At the HSE06 on r2SCAN geometries level, a Ga atom (bonded to 5 O; to 4 O without the defect; 3.32 Å from the defect) at interstitial H (charge -1; as a hydroxyl; nearest metals Ga at 2.2 Å, Zn at 2.5 Å, Ga at 2.5 Å, Ga at 2.7 Å and Ga at 3.1 Å) in amorphous GaZnO_x (Ga/Zn = 5/1) (remark: such values missed their lab check; a learned potential made the glass; metals trap two of the electrons; includes a lasting rearrangement of the glass) shows a nuclear quadrupole coupling constant C_Q of ⁷¹Ga of 10.2 MHz.